Simulation summary

r2SCAN+rVV10 gives the reaction O-H* + HfCpCl3 → O-Hf(C5H5)Cl2* + HCl (HfCpCl3 = trichloro(cyclopentadienyl)hafnium) at a full inhibitor layer of (dimethylamino)trimethylsilane (bound by SiMe3(NMe2) + H* → SiC3H9* + C2H7N; 2.8 per nm²), less one molecule per cell, on amorphous SiO2 with 4.1 OH/nm² (A = 1.45 nm² per cell) (remark: one patch of a glass that a learned potential made; the slab has a lower form) a reacting H-Cl distance at the transition state of 1.39 Å, a reacting Hf-O distance at the transition state of 2.07 Å, a reacting O-H distance at the transition state of 1.50 Å and a reacting Hf-Cl distance at the transition state of 2.86 Å.